DFT results

| Compound | Case | Method | TS distance between the Ga and Ge atoms that become bonded [Å] | TS distance between the C and H atoms that become bonded [Å] | TS bond length of the Ga–C bond that is cleaved [Å] | TS bond length of the Ge–H bond that is cleaved [Å] | Lower-bound estimate of the transition structure's imaginary frequency [cm^-1] |
|---|---|---|---|---|---|---|---|
| H-covered Ge(111) | reaction Ga(CH3)3(g) + H* → Ga(CH3)2* + CH4(g) (exchange with a surface group; the two bonds swap partners) at a surface Ge atom, 1.25 nm² cell | r2SCAN+rVV10 | 2.82 | 1.62 | 2.15 | 1.86 | 1016 |